Task: estimate the strained cells' levels (r2SCAN, without spin-orbit coupling) result for Zn₄Se₃S in R3m.
Answer: deformation potential constant for holes 2.4 eV

Q: What does strained cells' levels (r2SCAN, without spin-orbit coupling) give for zinc-blende InP in F-43m (temperature: 600, bands: hse06, carriers: holes, doping: 19)?
A: The deformation potential constant for holes is 1.9 eV.

Q: What does strained cells' levels (r2SCAN, without spin-orbit coupling) give for chalcopyrite CuGaS2 in I-42d?
A: The deformation potential constant for holes is 1.4 eV.

Task: estimate the strained cells' levels (r2SCAN, without spin-orbit coupling) result for NaTl₃Te₂ in C2/m.
Answer: deformation potential constant for holes 2.3 eV

Q: What does strained cells' levels (r2SCAN, without spin-orbit coupling) give for MgGeP₂ in I-42d (temperature: 300, bands: hse06, carriers: holes, doping: 19)?
A: The deformation potential constant for holes is 2.2 eV.

Q: What does strained cells' levels (r2SCAN, without spin-orbit coupling) give for In3AlP4 in I-42m (temperature: 900, bands: hse06, carriers: holes, doping: 19)?
A: The deformation potential constant for holes is 1.8 eV.

Task: estimate the strained cells' levels (r2SCAN, without spin-orbit coupling) result for CaSb₂Te₄ in R-3m.
Answer: deformation potential constant for holes 4.8 eV

Q: What does strained cells' levels (r2SCAN, without spin-orbit coupling) give for HgBeS2 in I-42d?
A: The deformation potential constant for holes is 1.2 eV.